First-principles data

SCAN gives a 2D form of MoWS3Se (remark: doubtful) a CBM depth below vacuum of 4.35 eV.
PBEsol predicts that a rock-salt magnesium monosulfide(001) slab (Fm-3m, cubic) (7.8 Å film) has a CBM depth below vacuum of 2.83 eV.
PBEsol gives the (100) surface of ZrO2 (P42/nmc) (3.6 Å film) a CBM depth below vacuum of 2.64 eV. Experiment gives ZrO2 (phase not stated) an electron affinity of 2.4 eV.
HSE06@PBE gives a 2D form of diindium pentatelluride (Cmc21, orthorhombic) (2 layers) a CBM depth below vacuum of 3.86 eV.
r²SCAN gives a tetragonal hafnium(IV) oxide(100) slab (9.0 Å film) a CBM depth below vacuum of 1.58 eV. In experiments on HfO2 (phase not stated), the electron affinity is 2.5 eV.
PBEsol predicts that a strontium sulphite(010) slab (P21/m, monoclinic) (7.9 Å film) has a CBM depth below vacuum of 1.77 eV.
PBE+D2 gives a sheet of As2S3 (P-1) (2 layers) a CBM depth below vacuum of 3.58 eV.
PBEsol predicts that a NaSbSeTe(11-20) slab (R3m, rhombohedral) (4.2 Å film) has a CBM depth below vacuum of 2.95 eV.
PBEsol predicts that a Zn4MgTe5(11-20) slab (R3m, rhombohedral) (8.7 Å film) has a CBM depth below vacuum of 3.38 eV.
HSE06@PBE gives an Al2CS(11-20) slab (P3m1, trigonal) (5.2 Å film) a CBM depth below vacuum of 3.38 eV.
PBEsol predicts that the (11-20) surface of Rb2PdC2 (P-3m1) (5.3 Å film) has a CBM depth below vacuum of 0.61 eV.
HSE06 gives a SnSi2Ge3(100) slab (I-4m2, tetragonal) (8.1 Å film, hydrogen-capped) a CBM depth below vacuum of 3.23 eV.
PBE gives a GeSiO4(110) slab (C2221, orthorhombic) (5.0 Å film) a CBM depth below vacuum of 4.37 eV.
LDA gives a scandium orthoaluminate(11-20) slab (R3c, rhombohedral) (10.1 Å film) a CBM depth below vacuum of 3.04 eV.
PBE gives a 2D form of WSSe (P3m1, trigonal) (4 layers) (remark: doubtful) a CBM depth below vacuum of 3.30 eV.
PBEsol gives the (010) surface of SnGe3Se2Te2 (Cm) (10.3 Å film) a CBM depth below vacuum of 4.15 eV.
HSE06@PBE gives a diamond cubic elemental silicon(110) slab (Fd-3m, cubic) (11.6 Å film, hydrogen-capped) a CBM depth below vacuum of 3.42 eV.
WC gives a slab cut parallel to the (010) plane of SnSiO4 (about 10 Å thick ({110} on the underlying tetragonal axes)) a CBM depth below vacuum of 6.06 eV.
PBEsol predicts that a chalcopyrite CGSe(110) slab (I-42d, tetragonal) (5.9 Å film) has a CBM depth below vacuum of 4.74 eV. In the lab, CuGaSe2 (I-42d) shows an electron affinity of 4 eV.
LDA gives an AlInN2(11-20) slab (P3m1, trigonal) (8.2 Å film) a CBM depth below vacuum of 4.52 eV.
PBE gives a dicesium tin hexaiodide double perovskite(111) slab (6.7 Å film) a CBM depth below vacuum of 5.17 eV.
PBE+D3 predicts that the (100) surface of Cd2HgF6 (Immm) (7.7 Å film) has a CBM depth below vacuum of 4.58 eV.
PBE gives the (001) surface of GeSi3 (C2/m) (13.4 Å film, hydrogen-capped) a CBM depth below vacuum of 3.74 eV.
PBEsol+D3 gives a theta-aluminum(III) oxide(001) slab (5.5 Å film) a CBM depth below vacuum of 3.82 eV. Measurements on Al2O3 (phase not stated) find an electron affinity of 1.92 eV.
PBE predicts that a (0001) film of GaAlO3 (about 9 Å thick, with Bi for the outermost Ga) has a CBM depth below vacuum of 1.11 eV.
HSE06 predicts that an InSc2Y2N5(100) slab (C2/m, monoclinic) (14.4 Å film) has a CBM depth below vacuum of 2.88 eV.
HSE06@PBE gives a ZnMgSSe(11-20) slab (P3m1, trigonal) (10.1 Å film) a CBM depth below vacuum of 3.29 eV.
PBE predicts that the (100) surface of ZrTiO4 (I-4m2) (5.9 Å film) has a CBM depth below vacuum of 4.03 eV.
r²SCAN gives an InKS2(11-20) slab (R-3m, rhombohedral) (3.9 Å film) a CBM depth below vacuum of 2.35 eV.
HSE06@PBE gives a sheet of 4H-SnS2 (P63mc) (2 layers) a CBM depth below vacuum of 5.04 eV. In the lab, SnS2 (P-3m1) shows an electron affinity of 4.16 eV (single crystal, 300 K, slight surface contamination, possible band bending, XPS and IPES).
LDA predicts that the (11-20) surface of SnGe (R-3m) (8.6 Å film, hydrogen-capped) has a CBM depth below vacuum of 4.18 eV.
PBE predicts that a beta-trisilicon tetranitride(0001) slab (P63/m, hexagonal) (4.4 Å film) has a CBM depth below vacuum of 4.62 eV. In the lab, Si3N4 (amorphous) shows an electron affinity of 2 eV.